We ran SOGGA on Ti substituting for V in VInF3 [Pm-3m] (1 in 6) (remark: doubtful: the moment doesn't fit the electron count, so bands are partly filled on this k-mesh) and found that its net spin magnetization integrated over the cell is 1.305 Bohr magnetons and its largest on-site spin moment is 2.593 Bohr magnetons.
When La$_{5}$Sn$_{2}$Ge(010) [Pbam] (19.0 Å thin film) is calculated with mBEEF, the vacuum work function is 2.69 eV.
When In$_{5}$Ge(010) [Cmmm] (8.2 Å thin film) is calculated with r2SCAN, the N(E) within ~0.2 eV of E$_{F}$ is 0.459 states/eV per atom.
When ordered Mg$_{0.25}$Cd$_{0.75}$Se$_{0.75}$Te$_{0.25}$(11-20) [P3m1] (8.7 Å thin film) is calculated with HSE06, the ⟨d$_{NN}$⟩ is 2.608 Å, the distance between the top and bottom atomic planes of the slab is 7.545 Å and the min. internuclear distance is 2.509 Å.
We ran r2SCAN on N incorporated on the O sublattice (site 5 of 6) in CdZn$_{5}$O$_{6}$ [Cm] (8.33% N doping) and found that its cell parameter a is 17.13 Å, its b is 3.290 Å, its cell length c is 5.668 Å, its average bond length at the dopant site (4 nearest neighbors) is 1.955 Å and its atomic volume change ΔΩ/Ω$_{0}$ is 0.086 %.
We ran PBEsol on a neutral He interstitial in hcp Ba [P63/mmc] (36-atom cell) and found that its N(E) within ~0.4 eV of E$_{F}$ is 1.646 states/eV per atom.
When a nanosheet of ordered In$_{0.5}$Ga$_{0.5}$S$_{0.5}$Te$_{0.5}$ [R3m] (1 monolayer) is calculated with LDA, the CBM effective mass is 0.17 m_0.
When Sn$_{5}$Ge$_{8}$C [Cm] is calculated with r2SCAN, the cell parameter a is 7.182 Å, the b is 4.147 Å and the cell length c is 23.87 Å.
When LiCd2GaSe2S2 [Fmm2] is calculated with PBEsol, the directionally averaged hole effective mass (harmonic mean) is 0.384 m_0, the Hill shear modulus is 17.39 GPa, the Young's modulus E in the Hill approximation is 46.55 GPa, the ω$_{max}$(Γ) of the simulation cell is 343.9 cm-1, the formation energy referenced to the I-42m phases of LiCd$_{2}$GaS$_{4}$ and LiCd$_{2}$GaSe$_{4}$ is 4.594 meV/atom and the Poisson's ratio from the Hill-averaged bulk and shear moduli is 0.339.
When Ru$_{5}$Pt$_{2}$(010) [Immm] (5.7 Å thin film) is calculated with HSE06, the vacuum work function is 5.03 eV.
We ran PBEsol on PbSnSTe [P2$_{1}$/m] and found that its ΔH$_{f}$ is -0.40 eV/atom.
When Co2Pd4Ni5 [C2/m] is calculated with r2SCAN, the N(E) within ~0.4 eV of E$_{F}$ is 0.953 states/eV per atom, the spin polarization ratio near the Fermi energy is -70.71 % and the largest on-site spin moment is 2.147 Bohr magnetons.
We ran HSE06 on Cs$_{2}$SiH$_{6}$(110) [Fm-3m] (8.9 Å thin film) and found that its distance between the top and bottom atomic planes of the slab is 8.135 Å and its min. internuclear distance is 1.583 Å.
We ran HSE12 on ordered In$_{0.5}$GaAl$_{0.5}$Se$_{3}$(110) [C2/c] (8.4 Å thin film) (remark: doubtful: it includes the strain energy of another functional's geometry) and found that its surface energy per unit area is 0.24 J/m².
We ran r2SCAN on the (110) surface of LiPF6 [Fm-3m] (12.9 Å film) and found that its conduction band minimum below the vacuum level is 1.51 eV.
We ran HSE06 on Au$_{2}$Sn(101) [I4/mmm] (13.6 Å thin film) and found that its vacuum work function is 4.36 eV.
We ran vdW-DF-C09 on ordered Ga$_{0.4}$Al$_{0.6}$(10-11) [R-3m] (10.0 Å thin film) and found that its calculated electronic band gap is 0.00 eV.
We ran HSE06 on Pb incorporated on the Sc sublattice in K$_{3}$ScCl$_{6}$ [R-3] (substituted fraction x = 1/4) and found that its cell parameter a is 7.784 Å, its cell length c is 18.27 Å, its average bond length at the dopant site (6 nearest neighbors) is 2.690 Å and its atomic volume change ΔΩ/Ω$_{0}$ is 2.483 %.
When ordered Mg$_{0.5}$Zn$_{0.5}$S(001) [Pnma] (20.6 Å thin film) is calculated with r2SCAN, the E$_{vac}$ − E$_{VBM}$ is 5.90 eV.
We ran HSE06+D3 on AgBO$_{2}$ [C2/c] and found that its cell parameter a is 6.190 Å, its b is 8.387 Å, its cell length c is 4.028 Å, its density ρ is 5.095 g/cm³, its ⟨d$_{NN}$⟩ is 1.646 Å and its lattice parameter β (conventional cell) is 110.0 °.
When Be$_{3}$ZnS$_{2}$Se$_{2}$ [Cmm2] is calculated with SCAN, the calculated widest DOS gap near the Fermi level E$_{F}$ is 2.918 eV and the calculated HOMO-LUMO energy gap ΔE$_{HL}$ is 2.918 eV.
We ran SevenNet-0 (machine-learned potential) on a neutral Ga vacancy in WGa4 [Im-3m] (40-atom cell, W-rich) and found that its energy of formation is 1.88 eV.
When Mn incorporated on the Cd sublattice in chalcopyrite CdSiAs$_{2}$ (substituted fraction x = 1/8) is calculated with HSE06, the calculated widest DOS gap near the Fermi level E$_{F}$ is 1.452 eV, the calculated HOMO-LUMO energy gap ΔE$_{HL}$ is 1.452 eV, the net spin magnetization integrated over the cell is 5 Bohr magnetons and the largest on-site spin moment is 4.490 Bohr magnetons. Experiment gives undoped CdSiAs2 (I-42d) a band gap of 1.52 eV.
When Mg$_{2}$Pd$_{3}$Sn(10-10) [P-3m1] (11.7 Å thin film) is calculated with PBEsol, the calculated electronic band gap is 0.00 eV.
When Lu5Sc3C6 [P1] is calculated with HSE06, the ΔH$_{f}$ is -0.50 eV/atom.
We ran LDA on InAl$_{2}$(11-20) [P-3m1] (4.5 Å thin film) and found that its vacuum work function is 4.36 eV.
When W substituting for Sn in IrSn2 [Fm-3m] (1 in 16) is calculated with PET-OMAD-S (machine-learned potential), the substitution energy E$_{sub}$ is 0.95 eV.
We ran PBEsol on the (100) surface of MgSnP [P4/nmm] (4.4 Å film) (remark: doubtful) and found that its N(E) within ~0.2 eV of E$_{F}$ is 0.239 states/eV per atom.
When MgO3 [Aea2] is calculated with r2SCAN, the cell volume per atom is 9.3 Å3/atom.
When CaCu$_{2}$In [Pmma] is calculated with HSE12s, the N(E) within ~0.4 eV of E$_{F}$ is 0.311 states/eV per atom.
We ran PBEsol on the (110) surface of Ga3PAs2 [C2221] (15.9 Å film) and found that its conduction band minimum below the vacuum level is 4.12 eV.
When RuIr(10-10) [P-3m1] (4.7 Å thin film) is calculated with PBEsol, the surface energy per unit area is 2.98 J/m².